Calculated properties

K substituting for Sr in SrY2Al9 (space group R-3m) (1 in 4) was studied in PBEsol, where its density of states within about 0.4 eV of the Fermi level equals 0.435 states/eV per atom.
Within SCAN+rVV10, a S dopant on a C site (site 1 of 3) in Zr2Hf3C3N2 (space group Cm, monoclinic) (1 in every 9 substituted) is found to have a density of states within about 0.4 eV of the Fermi level of 0.197 states/eV per atom.
A Sc dopant on a Hf site in intermetallic Hf2Ni3Cu4 (space group C2/m, monoclinic) (1 in every 8 substituted) was studied in HSE06, where its density of states within about 0.4 eV of the Fermi level equals 0.347 states/eV per atom.
Al substituting for Ga (next to 1 Ga and 3 Ir) in Sc3IrGa3 (space group C2/m) (1 in 18) was studied in PBEsol, where its density of states within about 0.4 eV of the Fermi level equals 0.708 states/eV per atom.
the vanadium tungsten germanide V2WGe6 (space group C222, orthorhombic) was studied in vdW-DF3-opt1, where its density of states within about 0.4 eV of the Fermi level equals 0.474 states/eV per atom.
A Mo dopant on a Nb site in intermetallic NbPd3Zn2 (space group P4/mmm, tetragonal) (1 in every 4 substituted) was studied in N12, where its density of states within about 0.4 eV of the Fermi level equals 0.431 states/eV per atom.
Ca substituting for Ta in AlB2-type TaB2 (space group P6/mmm) (1 in 24) was studied in r2SCAN, where its density of states within about 0.4 eV of the Fermi level equals 0.282 states/eV per atom.
Within N12, a neutral Pt interstitial in PdPtGe (space group P63mc) (36-atom cell) is found to have a density of states within about 0.4 eV of the Fermi level of 0.357 states/eV per atom.
Within PBEsol, CaLa2Ir (space group R3m) is found to have a density of states within about 0.4 eV of the Fermi level of 1.029 states/eV per atom.
intermetallic Fe5Pt4Ni (space group Pmmm, orthorhombic) was studied in HSE06, where its density of states within about 0.4 eV of the Fermi level equals 0.418 states/eV per atom, its spin polarisation near the Fermi level equals -53.23 % and its largest spin moment on one atom equals 3.469 μB.
Within r2SCAN, Mn substituting for Ti in B2 TiRu (space group Pm-3m) (25% Mn) is found to have a density of states within about 0.4 eV of the Fermi level of 0.409 states/eV per atom, a spin polarisation near the Fermi level of 45.09 %, a net spin moment of the cell of 3.45 μB and a largest spin moment on one atom of 3.623 μB.
Within optB88-vdW, a Nb dopant on a Hf site (12-fold site) in hafnium vanadium arsenide Hf6VAs2 (space group P31m, trigonal) (1 in every 18 substituted) is found to have a density of states within about 0.4 eV of the Fermi level of 0.750 states/eV per atom.